[HSE06] α-quartz SiO2 in P3221, S on O's site, charge +1, spin 1/2, about C1 symmetry, nucleus: O with 2 Si at 1.62 Å, 3.31 Å from the atom with the most spin: isotropic ¹⁷O hyperfine coupling a = -5.46 MHz, axial ¹⁷O hyperfine coupling b (A∥ = a + 2b) = -2.03 MHz, quadrupole coupling eQVzz/h of ¹⁷O = -5.27 MHz, field-gradient asymmetry η = 0.36, net spin on the atom (in its Voronoi cell) = 0.015 electrons, net s spin on the atom (in its PAW sphere) = 0.001 electrons
[LAK on r2SCAN geometries] amorphous InGaZnO4 (cooled at 270 K/ps), O atom (bonded to 2 In and 1 Ga at 1.84 to 2.26 Å), defect-free, quenched sample 8 (remark: such values missed their lab check; a learned potential made the glass): quadrupole coupling C_Q of ¹⁷O = 3.90 MHz